Formula; Symmetry; Case; Functional; Remark; Result
monoclinic IGZO (InGaZnO4); P2/m; Al(Ga)-Va(Zn) pair, Ga and Zn ordered in rows, charge -2, C1 symmetry, local vibrational mode: the only one found about its light atoms, mainly a stretch of O-Al; DFT (r2SCAN); its lab check passed, but had no case like this; "harmonic frequency ω 802 cm⁻¹; harmonic wavenumber after ¹⁶O → ¹⁸O isotopic substitution of one oxygen atom 1.77 Å from the defect's aluminum 770 cm⁻¹"
(111)-oriented TiN with O on every N site of the next growth layer and H attached to one of every three such O atoms; -; F atom (bonded to Hf) of intact adsorbed HfF4, coverage = 1.08/nm2; RPBE ΔSCF on r²SCAN+rVV10 geometries; "its lab check passed, but had no case like this; an idealized termination; the hole is probably overscreened in this small cell; a charge-transfer final state, so the main line may lie higher"; F 1s binding energy (referenced to the Fermi level, calibrated to one measured line) 685.27 eV
non-crystalline SiO2; -; one triplet O2 molecule; transition-state theory on r²SCAN on r²SCAN+rVV10 geometries; "not checked against measurements; a learned potential made the glass; the search can miss sites where the gas takes an electron or reacts; uncertain by an order of magnitude or more"; "lg P at 25 °C (permeability P in mol/(m·s·Pa), dilute permeant, median over 5 cells) -28.2; lg P at 200 °C (permeability P in mol/(m·s·Pa), dilute permeant, median over 5 cells) -23.5; lg P at 400 °C (permeability P in mol/(m·s·Pa), dilute permeant, median over 5 cells) -21.0; lg P at 900 °C (permeability P in mol/(m·s·Pa), dilute permeant, median over 5 cells) -18.4"
reaction AlH3(N(CH3)3)* → AlH3* + N(CH3)3* on Al-terminated RuAl(100) precovered with 14.9 Al per nm²; -; simulation cell of 1.07 nm² in the surface plane; harmonic transition-state theory on r²SCAN+rVV10//rev-vdW-DF2; "the same calculation in rev-vdW-DF2 missed its lab check on clean surfaces' barriers; the barrier may be far too high, as the path may not begin at the reactant's lowest pose; the layer is metastable; only an estimate, as no saddle converged; may be too fast, as any rise to the separated fragments isn't counted"; log10 of the reaction probability per gas-surface collision at 300 °C 0.0